Simulation summary

When MoZr2N3 in P-3m1 is calculated with DFT (PBE), the volume is 11 Å³ per atom.
We ran DFT (PBE) on zirconium ruthenium platinum silicide (ZrRuPtSi₂) in I4̄m2 and found that its lattice parameter a is 3.976 Å, its cell parameter along the c axis is 9.989 Å, its mass per unit volume is 9.328 g/cm3 and its average nearest-neighbor distance is 2.492 Å.